Calculated properties

surface reaction HCOOH_ads → HCO_ads + OH_ads on Ru(0001) with a Cl precoverage of 5.9 × 10¹⁴ atoms/cm², slab area 1.02 × 10⁻¹⁴ cm² per cell / harmonic transition-state theory on RPBE//rev-vdW-DF2 (remark: the barrier may be too high, as the path starts above the reactants' lowest state; any barrier to entering the layer is left out) / log10 of the unblocked reaction probability per gas-surface encounter at 300 °C (no blocking by the layer): -15.1